amorphous Al$_{2}$O$_{3}$ with 7.2 OH/nm², H2O adsorbed on a full inhibitor layer of acetylacetone (enol) (bound by Hacac + OH* → C5H7O2* + H2O; 3.6 per nm²), surface cell area 1.11 nm²
functional: r²SCAN+rVV10
remark: one patch of a glass that a learned potential made; the slab has a lower form
harmonic entropy of adsorption (250 °C, 1 bar): -147 J/(mol K)

wurtzite CoO(0001) with 5.7 bridging OH per nm² (a model of native cobalt oxide), ethanol adsorbed, surface cell area 1.40 nm²
functional: r²SCAN+rVV10
remark: includes a rearrangement of the surface
harmonic entropy of adsorption (250 °C, 1 bar): -160 J/(mol K)